| formula | symmetry | system | theory | result |
|---|---|---|---|---|
| Cu2InAlSe4 | P-3m1 | - | DFT (PBE) | elastic stiffness c13 36.00 GPa; elastic stiffness c33 191.1 GPa; elastic stiffness c44 3.11 GPa; Voigt-Reuss-Hill Poisson ratio ν_VRH 0.384 |
| Zn3S2Te | P3m1 | - | DFT-LDA | elastic stiffness c13 52.00 GPa; elastic stiffness c33 139.5 GPa; elastic stiffness c44 22.93 GPa; Voigt-Reuss-Hill Poisson ratio ν_VRH 0.340; polycrystalline longitudinal sound velocity 4.817 km s⁻¹; polycrystalline transverse sound velocity 2.371 km s⁻¹ |
| TiSi3C4 | R3m | - | DFT (PBEsol) | elastic stiffness c13 83.54 GPa; elastic stiffness c33 453.9 GPa; elastic stiffness c44 33.09 GPa; Voigt-Reuss-Hill Poisson ratio ν_VRH 0.315 |
| Ga2AlP3 | I-4m2 | at the lattice parameters of Ga2AlAs3 | r2SCAN meta-GGA | elastic stiffness c13 26.81 GPa; elastic stiffness c33 102.2 GPa; elastic stiffness c44 58.43 GPa; Voigt-Reuss-Hill Poisson ratio ν_VRH 0.141; polycrystalline longitudinal sound velocity 6.107 km s⁻¹; polycrystalline transverse sound velocity 3.949 km s⁻¹ |